First-principles data

TaO2 + I⁺ + 2e⁻ channel in the electron ionization of gas-phase TaO2I
functional: CCSD(T)//ωB97X-D3(BJ)
remark: not checked against measurements; includes a large, rough spin-orbit shift
thermochemical onset at 0 K: 13.41 eV

Σ7 (111) twist grain boundary in fcc Cu
functional: DFT-r2SCAN
distance from the center of the largest interstitial hole to the nearest nucleus: 1.83 angstrom

wurtzite-structure Ga0.75Sc0.25N with 2.08% of its cation sites occupied by Gd, fully relaxed, single Ga35Sc12GdN48 SQS
functional: DFT-PBEsol
remark: not checked against measurements
longitudinal wave velocity along the c axis at constant electric displacement: 7.00 km/s

MoOCl2 adsorbate on Mo(110)
functional: rev-vdW-DF2
remark: some starts fell apart, so it may be short-lived
change in zero-point vibrational energy (ZPVE) upon adsorption: 0.02 eV
net charge of the adsorbed species by Bader analysis: -1.54 e
adsorption-induced work function change at a coverage of one adsorbate per 1.12 nm²: -0.01 eV
highest harmonic wavenumber of the adsorbate: 456 cm^-1

ScIr3B4 (P63/m, #176), relaxed using the r2SCAN functional
functional: r2SCAN with spin–orbit coupling
average carrier speed at the Fermi level: 3.33 ×10⁵ m/s

gaseous NFCl, name: chlorofluoronitrogen
functional: CCSD(T)//ωB97X-D3(BJ)
remark: not checked against measurements; a ground state's spin is unsure
adiabatic EA (anion relaxes to weakly associated fragments): 1.69 eV
negative-ion vertical detachment energy (ion made up of loosely held fragments): 3.56 eV

tetragonal SnP, J ⟂ [1-11] within the (110) surface plane, single crystal, Fuchs-Sondheimer-type diffuse surfaces with p = 0
functional: r2SCAN + a Boltzmann size-effect model
remark: not checked against measurements; its bulk resistivity comes from a calculation that missed its lab check
295 K resistivity of a 5 nm-thick film: 58.9 μΩ-cm
295 K resistivity of a 10 nm-thick film: 45.0 μΩ-cm
295 K resistivity of a 20 nm-thick film: 36.2 μΩ-cm

gaseous IrCp(CO)(py), name: carbonyl(cyclopentadienyl)(pyridine)iridium
functional: binary-encounter-Bethe (BEB) theory on Hartree-Fock orbitals with an ωB97M-V threshold
remark: not checked against measurements; Hartree-Fock's electronic state may differ from DFT's
total electron-impact ionization cross section at 50 eV: 30.3 Å²
total electron-impact ionization cross section at 70 eV: 32.2 Å²
total electron-impact ionization cross section at 100 eV: 31.5 Å²
total electron-impact ionization cross section at 200 eV: 25.3 Å²
total electron-impact ionization cross section at 500 eV: 15.0 Å²
total electron-impact ionization cross section at 1000 eV: 9.14 Å²

wurtzite-structure (B4) CoO(0001) with 5.7 bridging OH per nm², standing in for the native oxide of cobalt, reaction OH* + aniline → NHPh* + H2O, in-plane cell area 1.40 nm²
functional: HSE06-D3(BJ)//r2SCAN+rVV10
remark: r2SCAN+rVV10 missed its lab check on barriers
TS energy relative to separated reactants: -0.84 eV

decomposition PH* → H* + P* on the Si-terminated RhSi(011) slab (MnP prototype, axes b < a < c)
functional: r2SCAN+rVV10//rev-vdW-DF2
remark: not checked against measurements
reaction energy for separately adsorbed reactants and products: -0.33 eV

amorphous phase of InGaZnO4 (3 K/ps quench), Ga atom (bonded to 4 O at 1.81 to 1.88 Å) (the lower in coupling of 2 such), defect-free quenched configuration #5
functional: DFT-r2SCAN
remark: such values missed their lab check; a learned potential made the glass
gallium-71 quadrupolar coupling C_Q: -17.2 MHz
η (EFG): 0.56

initially bare anatase TiO2(101), after replacing 5.2 O per nm² by S, 1.16 nm² cell
functional: r2SCAN+rVV10
surface-modification-induced change in vacuum level relative to the electrostatic potential at the slab center: 0.78 eV

electron attachment to an isolated CF3OCHF2 molecule with dissociation into neutral CHF2O and the CF3⁻ anion, parent molecule: difluoromethyl trifluoromethyl ether
functional: B2GP-PLYP-D3(BJ)//ωB97X-D3(BJ)
remark: not checked against measurements
thermochemical onset at 0 K: 2.70 eV

polar orthorhombic (Pca21) HfO2 with Zr on 50% of the cation sites, with the dopants filling adjacent cation planes in turn, normal to the polar phase's b axis, stress-free, Hf16Zr16O64 cell
functional: r2SCAN+rVV10
remark: not checked against measurements
average high-frequency dielectric constant ε∞: 4.90

gas-phase reaction CHCOH → CHCO + H
functional: PBE0-D3(BJ)
ΔHr(T = 298 K): 276.0 kJ/mol
ΔrS(298 K, 1 bar): 114 J/(mol K)

one Cu atom on free-standing pristine monolayer 1T-HfSe2
functional: HSE06+rVV10 on r2SCAN+rVV10 geometries
remark: the same calculation in r2SCAN+rVV10 missed its lab check
E_bind at the most favourable binding site, free-atom reference, positive when bound: 2.43 eV

zinc-blende SiGe, hydrogen-hydrogen pair (H_i–H_i), an ordered alloy, charge 0, C2v symmetry
functional: RPBE at r2SCAN's lattice
H–H bond length at the defect (64-site supercell, single k-point): 0.773 angstrom

third intermediate in the aqueous cleavage of the Ge-Ge bond of GeHF2-GeH3 (a cluster model of germanium) by HF2⁻, 3 further explicit waters, etchant at 1 mol/L, associative path; at this point: with the bond broken and a new group on the center
functional: ωB97M-V/SMD//B3LYP-D4
charge of the central Ge in Knizia's intrinsic atomic orbital scheme: 1.64 e
leaving-germanium IAO charge: -0.33 e

the gas-phase ion-pair formation e⁻ + SbHMe → SbH⁻ + CH3⁺ + e⁻
functional: PBE0-D3(BJ)//ωB97X-D3(BJ)
remark: not checked against measurements
thermochemical onset at 0 K: 10.96 eV

α-cristobalite SiO2 (101) with silanol number αOH = 4.9 nm⁻² (single silanols), C atom (in C3H8Si; bonded to 3 H and Si; one of 2 alike) of the adsorbed product of the step O-SiMe3* + H → O-SiMe2(CH2)* + H2 (earlier: SiMe3(NMe2) binds at O-H and loses NMe2 as HNMe2), adsorbed at an areal density of 0.61/nm²
functional: HSE06 ΔSCF on r2SCAN+rVV10 geometries
remark: not checked against measurements; the product may have lower forms
C 1s core-level shift (CLS) from the C site with 3 H and one Si as nearest neighbors in an isolated DMATMS molecule: 0.04 eV

Ruddlesden-Popper-type Ba2HfO4, (001) layer biaxially strained by -2%, I4/mmm space group
functional: r2SCAN+rVV10
remark: not checked against measurements
effective co-ordination number of hafnium: 5.9
largest deviation of Hf from its ideal lattice site: 0.00 angstrom
largest deviation of O from its ideal lattice site: 0.01 angstrom

Si-doped polar orthorhombic HfO2 (Pca2₁) with Si on 6.25% of cation sites, (001) film, -1% epitaxial strain, one Hf30Si2O64 SQS supercell
functional: r2SCAN+rVV10
remark: not checked against measurements
a-axis lattice constant: 5.217 angstrom
b-axis length: 4.938 angstrom
unit-cell dimension along the c axis: 5.046 angstrom

the aqueous equilibrium [Y(H2O)8]³⁺ + SO4²⁻ ⇌ [Y(SO4)(H2O)7]⁺ + H2O, ligand, in any protonation state: sulfate
functional: PBE0-D3(BJ)/SMD//B3LYP-D4 with 12 explicit outer waters
remark: the same calculation in ωB97M-V/SMD missed its lab check; the method's mean absolute error on like measurements is 2.2 log units
binding constant expressed as log10 K at 25 °C: 7.9

3-atom Cu cluster on the bare m-HfO2(-111) surface, lowest-lying isomer found, unreacted with the support
functional: rev-vdW-DF2
remark: the same calculation in r2SCAN+rVV10 missed its lab check
Eb = [n E_adatom/slab − E_cluster/slab − (n − 1) E_slab]/n: 0.86 eV
energy to remove one atom from the cluster as an isolated adatom: 0.79 eV
formation energy per atom relative to the bulk metal: 1.47 eV
Eb/n relative to isolated gas-phase atoms (positive = bound): 2.13 eV

gas-phase reaction Ti(MeCp)(OMe)3 → Ti(MeCp)(OMe)2 + OMe
functional: a collision-limit estimate on ωB97M-V//PBE0-D3(BJ)
remark: not checked against measurements; unsure, as CCSD(T) disagrees
upper bound on log10(k∞/s⁻¹) at 200 °C: -17.3
upper bound on log10(k∞/s⁻¹) at 300 °C: -10.8
upper bound on log10(k∞/s⁻¹) at 400 °C: -6.3

alpha-Al2O3, nitrogen-hydrogen pair (N_O–H_i), charge +1, spin 1/2, about C1 symmetry, nucleus: H with 1 N at 1.03 Å, part of the defect, 1.03 Å from the atom with the most spin
functional: DFT-HSE06
isotropic component of the ¹H hyperfine tensor: -42.5 MHz
¹H dipolar hyperfine coupling T (A∥ = a_iso + 2T): 24.0 MHz
site spin magnetisation (Voronoi-cell integration): 0.032 electrons
site-projected net spin of s character (PAW sphere): -0.010 electrons
integrated p spin density inside the atomic PAW sphere: 0.005 electrons

bare NiAl(110) surface, C atom (bonded to 3 H, and to Al and 2 Ni of the surface) of intact adsorbed CH3, adsorbed at an areal density of 1.08/nm²
functional: PBEsol ΔSCF on r2SCAN+rVV10 geometries
remark: not checked against measurements
shift in C 1s core ionisation energy (binding energy plus adsorbate-free surface work function) relative to carbon attached to 4 H in CH4 gas: -1.85 eV

amorphous In-Ga-Zn oxide (In:Ga:Zn = 2:1:2), Zn atom (neighbours O at 1.93, 1.95, 1.95 and 2.05 Å; nearest metal Zn at 2.78 Å), defect-free, quenched sample 4
functional: HSE06 ΔSCF on r2SCAN geometries
remark: not checked against measurements; a learned potential made the glass
Zn 2p XPS binding energy shift vs. the mean over Zn atoms in the defect-free film: 0.09 eV

InCl2 + SiCl4 abstraction channel of the gas-phase InCl3 + SiCl3 reaction
functional: CCSD(T)//ωB97X-D3(BJ)
ΔHr(T = 298 K): -94.4 kJ/mol

the gas-phase reaction WBr6 + H2O → WBr5(OH) + HBr
functional: r2SCAN-D4//PBE0-D3(BJ)
remark: not checked against measurements; the barrier from the reactants' complex may be much higher
single-step enthalpy of the transition state relative to separated reactants at 298 K: 68.2 kJ/mol

non-crystalline In–Ga–Zn oxide with [In]:[Ga]:[Zn] = 1:2:1, O atom (bonded to 2 In, 1 Ga and 1 Zn; 3.90 Å from the defect) at interstitial H (charge +1; as a hydroxyl; nearest metals Ga at 2.4 Å, Zn at 2.7 Å, In at 2.7 Å, Ga at 2.8 Å and In at 3.0 Å)
functional: DFT-r2SCAN
remark: not checked against measurements; a learned potential made the glass; without the cell's charged background, about 0.2 eV higher per unit of positive charge; with the core hole its sign may differ
O 1s binding energy shift without final-state effects, relative to the O average in the defect-free film: 0.73 eV
initial-state O 1s core-level binding energy shift relative to the same atom in the defect-free structure: 0.15 eV

an extra Tl atom in organosilicate glass (SiCOH) with CH2 as a quarter of its bridges, charge +1, mean over cells
functional: DFT-r2SCAN
remark: not checked against measurements; the glass is a bond-switching model
effective migration barrier over 10 Å, measured from the lowest site: 0.98 eV